At the MACE-MPA-0+D3(BJ) (machine-learned potential) level, the In<sub>2</sub>Ga<sub>3</sub>As<sub>5</sub> (010) surface (space group Cm) (t<sub>film</sub> = 6.2 Å) shows a specific surface energy of 0.73 J/m².

According to LAK, the In<sub>2</sub>Ga<sub>3</sub>P<sub>2</sub>As<sub>3</sub> (010) surface (space group Imm2) (t<sub>film</sub> = 8.1 Å) (remark: doubtful: it includes the strain energy of another functional's geometry) has a specific surface energy of 0.71 J/m².

At the SevenNet-l3i5 (machine-learned potential) level, the MnCoB<sub>2</sub> (100) surface (space group Pmn2<sub>1</sub>) (t<sub>film</sub> = 4.5 Å) shows a specific surface energy of 2.88 J/m².

According to DFT (PBEsol), the RbKCl<sub>2</sub> (11-20) surface (space group R-3m) (t<sub>film</sub> = 6.8 Å) has a specific surface energy of 0.26 J/m².

At the DFT (PBE) level, the face-centered cubic elemental rhodium (311) surface (t<sub>film</sub> = 17.1 Å) (remark: doubtful: it includes the strain energy of another functional's geometry) shows a specific surface energy of 2.44 J/m².

At the DFT-LDA level, the Sr<sub>2</sub>HfSnO<sub>6</sub> (100) surface (space group I4/m) (t<sub>film</sub> = 11.3 Å) shows a specific surface energy of 1.44 J/m².

According to r2SCAN meta-GGA, the PdPt (100) surface (space group P4/nmm) (t<sub>film</sub> = 6.9 Å) (remark: doubtful: it includes the strain energy of another functional's geometry) has a specific surface energy of 1.89 J/m².

At the PET-OMat-S (machine-learned potential) level, the Cs<sub>2</sub>MgCdBr<sub>6</sub> (10-10) surface (space group P-3m1) (t<sub>film</sub> = 13.1 Å) shows a specific surface energy of 0.05 J/m².

At the DFT (PBEsol) level, the (11-20) facet of CdGeP<sub>2</sub> (cadmium germanium diphosphide) (space group R3m) (t<sub>film</sub> = 4.0 Å) shows a specific surface energy of 0.36 J/m².

According to r2SCAN meta-GGA, the (110) surface of AgCuNiSn (space group F-43m) (6.7 Å film) has a specific surface energy of 1.05 J/m².

At the DFT (PBEsol) level, the (001) surface of RuTe2 (space group Pa-3) (12.8 Å film) shows a specific surface energy of 1.05 J/m².

At the DFT (PBE) level, the (001) surface of Au (space group Fm-3m) (4.2 Å film) shows a specific surface energy of 0.92 J/m². Experiment gives Au (Fm-3m) a mean surface energy of 1.39 J/m² (at the melting point).

At the DFT (PBE) level, the PdNiSi<sub>2</sub> (010) surface (space group Pmn2<sub>1</sub>) (t<sub>film</sub> = 10.9 Å) shows a specific surface energy of 1.60 J/m².

According to DFT (PBE), the (110) facet of NaLaS<sub>2</sub> (sodium lanthanum disulfide) (space group I4<sub>1</sub>/amd) (t<sub>film</sub> = 6.1 Å) (remark: doubtful: it includes the strain energy of another functional's geometry) has a specific surface energy of 0.85 J/m².

According to DFT (PBE), the InGaN<sub>2</sub> (010) surface (space group Pmc2<sub>1</sub>) (t<sub>film</sub> = 11.8 Å) has a specific surface energy of 1.37 J/m².

According to DFT (PBEsol), the (001) surface of Na3PS4 (space group I-43m) (10.4 Å film) has a specific surface energy of 0.31 J/m².